DFT results

a-SiBCN containing 8 at.% H (Si₂₈B₂₄N₅₄C₈H₁₀ cell), one Xe atom, lowest-energy interstitial site of one cell, centre 2.94 Å from the nearest pristine host atom, shortest contact with the host Xe···H 2.95 Å
functional: r²SCAN on r²SCAN+rVV10 geometries
remark: not checked against measurements; the glass is a bond-switching model
E(host + dissolved gas) − E(host) − E(free gas): -0.18 eV

interstitial Ga in amorphous Y₂O₃, charge q = +3, E_F − E_VBM = E_g/2, mean of the per-cell minimum-energy sites
functional: DD-PBE0 on r²SCAN geometries
remark: not checked against measurements; a learned potential made the glass
solution energy relative to an isolated Ga atom: -4.49 eV